DFT results

- amorphous InGaZnO₄ with a low mass density of 4.75 g cm⁻³, O atom (bonded to 1 In, 1 Ga and 1 Zn; 3.01 Å from the defect) at an O vacancy (charge 0; the missing O was bonded to 1 In, 1 Ga and 1 Zn; nearest metals Ga at 1.5 Å, In at 1.9 Å, Zn at 2.2 Å, Ga at 3.3 Å and Ga at 3.4 Å): LAK on r2SCAN geometries (remark: such values missed their lab check; a learned potential made the glass) ¹⁷O quadrupolar coupling constant C_Q 4.50 MHz
- amorphous In-Ga-Zn oxide (In:Ga:Zn = 4:1:1), O atom (bonded to 4 In; 3.24 Å from the defect) at interstitial H (charge +1; as a hydroxyl; nearest metals Ga at 2.5 Å, In at 2.5 Å, In at 2.5 Å, Zn at 2.7 Å and In at 3.3 Å): DFT-r2SCAN (remark: such values missed their lab check; a learned potential made the glass) ¹⁷O quadrupolar coupling constant C_Q 2.40 MHz, asymmetry parameter of the nuclear quadrupole interaction 0.66
- amorphous mixed oxide of indium, gallium and zinc in the atomic proportions 1:2:1, O atom (bonded to 3 Ga at 1.89 to 1.98 Å), quenched sample no. 3, free of defects: HSE06 on r2SCAN geometries (remark: such values missed their lab check; a learned potential made the glass) ¹⁷O quadrupolar coupling constant C_Q 4.62 MHz
- amorphous mixed oxide of indium, gallium and zinc in the atomic proportions 4:2:3, O atom (bonded to 1 In, 1 Ga and 2 Zn; 3.18 Å from the defect) at interstitial H (charge +1; as a hydroxyl; nearest metals Zn at 2.4 Å, Zn at 2.5 Å, Ga at 2.6 Å, In at 2.7 Å and In at 2.8 Å): DFT-r2SCAN (remark: such values missed their lab check; a learned potential made the glass) ¹⁷O quadrupolar coupling constant C_Q -2.85 MHz, asymmetry parameter of the nuclear quadrupole interaction 0.35